Computed values

According to N12, a neutral missing Au atom (v_Au) (next to 6 Au, 2 La and 4 Zn) in LaAu₇Zn₅ (C2, #5) (cell size N_atoms = 26) has a density of states within about 0.4 eV of the Fermi level of 0.378 states/eV per atom.
According to PBEsol, a ZrIr₂(0 0 1) slab (I4₁/amd, #141) (6.2 Å thick) has a surface energy of 2.66 J/m2.